At the PBEsol level, Ni3Pb2 (No. 166) shows a mass per unit volume of 12.05 g/cm^3, a mean nearest-neighbor separation of 2.597 Å, a lattice parameter a of 5.355 Å, a c-axis lattice parameter of 19.66 Å and an average distance from the Ni site to its 11 nearest neighbors of 2.672 Å.
At the PBE level, PbTi2NbO6 (No. 123) shows a mass per unit volume of 6.835 g/cm^3, a mean nearest-neighbor separation of 2.088 Å, a lattice parameter a of 3.915 Å, a c-axis lattice parameter of 7.796 Å and an average distance from the Nb site to its 12 nearest neighbors of 2.667 Å.